Calculated properties

Compound; Symmetry; Case; Theory; Remark; Result
MoSe2 (molybdenum selenide); R-3m; -; rev-vdW-DF2; -; density of electronic states g(E) within roughly 0.2 eV on either side of the Fermi level 0.338 states/eV per atom
intermetallic Rh4CoAl5; P4/mmm; -; r2SCAN+SOC; -; "density of electronic states g(E) within roughly 0.2 eV on either side of the Fermi level 0.223 states/eV per atom; maximum local spin moment 0.709 Bohr magnetons; max. abs. orbital moment on a single atom 0.021 Bohr magnetons"
intermetallic NbAl8; I4/mmm; -; LDA; -; density of electronic states g(E) within roughly 0.2 eV on either side of the Fermi level 0.589 states/eV per atom
Bi; Pnma; starting from the P21/m structure; PBEsol+D3; doubtful: the k-mesh, or the interpolation on it, may be too coarse; "density of electronic states g(E) within roughly 0.2 eV on either side of the Fermi level 0.449 states/eV per atom; ⟨vF⟩ 6.115 10⁵ m/s"